Pd2Au3In2Ge3 [P2/m] was studied in GGA-PBEsol, where its mean distance from the Ge site to its first shell of neighbours equals 2.865 Å.

Fe6CoNi [Amm2] was studied in SCAN, where its density of states within about 0.2 eV of the Fermi level equals 0.362 states/eV per atom, its spin polarisation near the Fermi level equals -20.59 % and its largest spin moment on one atom equals 2.841 μB.

Within CHGNet 0.3.0 (machine-learned potential), rhombohedral Ga$_4$PtRhLi$_2$ [R-3m] (+2% (0001) biaxial strain) is found to have an energy relative to the unstrained cell of 2.786 meV/atom and a mean in-plane stress, positive in tension of 1.321 GPa.

Within HSE, orthorhombic Mg$_3$SeTe$_2$ [Imm2] is found to have a calculated smallest direct gap of 3.052 eV.

Within GGA-PBEsol, TiRhCoAl [Pmmm] is found to have a density of states within about 0.2 eV of the Fermi level of 0.681 states/eV per atom, a mean Fermi velocity of 2.904 10⁵ m/s, a spin polarisation near the Fermi level of 21.54 %, a largest spin moment on one atom of 0.539 μB, a Drude plasma energy (mean over directions) of 3.977 eV and a resistivity times mean free path, ρλ (mean over directions) of 11.89 10⁻¹⁶ Ω m².

Within LDA, trigonal Pt$_4$SSe$_3$Te$_4$ [P3m1] (+2% strain applied along the [0001] axis) is found to have a density of states within about 0.4 eV of the Fermi level of 0.357 states/eV per atom.

tetragonal GaCuLa$_2$ [P4/mmm] was studied in GGA-PBE, where its density of states within about 0.2 eV of the Fermi level equals 0.943 states/eV per atom and its mean Fermi velocity equals 3.111 10⁵ m/s.

Within r²SCAN, tetragonal Mn$_2$PbGeO$_6$ [P4mm] is found to have a largest spin moment on one atom of 2.786 μB.

CoPt3Si8 [Pmmm] was studied in MACE-MPA-0 (machine-learned potential), where its shear modulus (Hill average) equals 29.12 GPa, its Young's modulus (Hill average) equals 82.04 GPa, its Poisson's ratio (Hill average) equals 0.408, its longitudinal speed of sound in a polycrystal equals 4.933 km/s, its transverse speed of sound in a polycrystal equals 1.941 km/s and its elastic Debye temperature equals 262.4 K.

Within AM05, cubic WO$_3$ [Pm-3m] is found to have a lowest optical phonon at the zone centre (negative if imaginary) of -279.5 cm⁻¹.

Within MACE-MPA-0 (machine-learned potential), tetragonal Al$_2$LuScO$_6$ [I-42m] is found to have an energy of formation of -3.33 eV per atom.

tetragonal Hg$_4$S$_2$TeSe [P-4m2] (+3.6% (110) biaxial strain) was studied in Stillinger-Weber (force field), where its energy relative to the unstrained cell equals 13.70 meV/atom and its mean in-plane stress, positive in tension equals 2.139 GPa.

Within LDA, trigonal ZnSiN$_2$ [P3m1] is found to have a hole mass (harmonic mean over directions) of 0.715 m_e, a shear modulus (Hill average) of 100.5 GPa, a Young's modulus (Hill average) of 257.9 GPa, an elastic constant C11 of 340.5 GPa and an elastic constant C12 of 134.6 GPa.

Within GGA-PBEsol, an isolated sheet of W$_2$S$_3$Se (remark: doubtful) is found to have an electron affinity of 3.51 eV.

tetragonal SnRuSr$_2$O$_6$ [I4/m] was studied in r²SCAN (remark: not the ground state), where its calculated band gap equals 0.33 eV.

Pb2TiSnO6 [I4mm] was studied in PET-OMat-S (machine-learned potential), where its volume equals 14.9 Å³ per atom.